Computed values

Compound	Symmetry	Method	Result
VNiRhPt	I-4m2	r2SCAN	states at Fermi level with spin-orbit coupling 0.81 per eV per atom; cohesive energy with spin-orbit coupling 5.33 eV/atom
Ra2CaPtO6	Fm-3m	r2SCAN	states at Fermi level with spin-orbit coupling 0.25 per eV per atom
monoclinic Ca2PtP2	No. 12	r2SCAN	states at Fermi level with spin-orbit coupling 0.26 per eV per atom; cohesive energy with spin-orbit coupling 4.44 eV/atom
tetragonal Zr2VAuN	No. 123	r2SCAN	states at Fermi level with spin-orbit coupling 0.38 per eV per atom
tetragonal La2Rh4AgSb3	No. 115	r2SCAN	states at Fermi level with spin-orbit coupling 0.43 per eV per atom
DyReB4	Pbam	r2SCAN	states at Fermi level with spin-orbit coupling 0.24 per eV per atom
Hf2ZrV9	R-3m	r2SCAN	states at Fermi level with spin-orbit coupling 1.17 per eV per atom; cohesive energy with spin-orbit coupling 4.87 eV/atom
hexagonal Nb4InC2Sb	No. 187	r2SCAN	states at Fermi level with spin-orbit coupling 0.37 per eV per atom
orthorhombic YPdSn	No. 62	r2SCAN	states at Fermi level with spin-orbit coupling 0.43 per eV per atom
rhombohedral Pt2SbTe	No. 160	r²SCAN+rVV10	states at Fermi level with spin-orbit coupling 0.41 per eV per atom
monoclinic Ac2AgIn3	No. 8	r2SCAN	states at Fermi level with spin-orbit coupling 0.52 per eV per atom
cubic Ni24Ir5	No. 217	r2SCAN	states at Fermi level with spin-orbit coupling 0.93 per eV per atom; cohesive energy with spin-orbit coupling 4.81 eV/atom